originally adsorbate-free Si(111) in the (2×2) adatom/rest-atom reconstruction, with 10.4 H nm⁻² added by adsorption, in-plane supercell area: 1.53 nm2; r²SCAN+rVV10 (remark: a rebuilt layer, which a real surface needn't reach; this method missed its lab check on level shifts); highest occupied level of the slab's upper half (relative to vacuum) -4.91 eV; lowest unoccupied level of the slab's upper half (relative to vacuum) -3.63 eV